When HfSi3C4 (P3m1) (at 1.5 GPa) is calculated with GFN1-xTB (tight binding), the atomic volume is 12.4 Å3/atom. When orthorhombic ZnSiN2 (Pna21) is calculated with LDA, the theoretical minimum direct band gap is 3.858 eV. When Al1 Ga2 In1 P4 (Cm) is calculated with SevenNet-0 (machine-learned potential), the formation energy from the elements is -0.41 eV per atom. When YAlO3 (I4/mcm) (at 16 GPa) is calculated with PBEsol, the lattice constant a is 5.059 Å, the cell parameter along the c axis is 7.303 Å, the mass density is 5.824 g/cc and the mean NN distance is 1.922 Å. Measurements on YAlO3 (perovskite, Pnma) at ambient pressure find a density of 5.35 g/cm³ (from unit-cell volume). When Cr1 Mo1 N2 (P3m1) is calculated with SevenNet-0 (machine-learned potential), the frequency of the lowest Γ-point optical mode (negative values denote imaginary frequencies) is 50.41 1/cm. When ordered Sn0.5Ge1.5Pb (I-4m2) (under biaxial strain of +1.5% in the (001) plane) is calculated with PBE, the lattice strain perpendicular to the (001) planes is -1.569 %. When Ba3 O7 Sn2 (I4/mmm) is calculated with r2SCAN, the shear modulus (VRH average) is 68.48 GPa, the aggregate Young's modulus Y (VRH) is 173.8 GPa, the C11 is 230.8 GPa, the C12 is 68.79 GPa and the C13 is 76.62 GPa. We ran optB86b-vdW on Al1 O3 V1 (R-3) and found that its theoretical bandgap energy is 0.00 eV.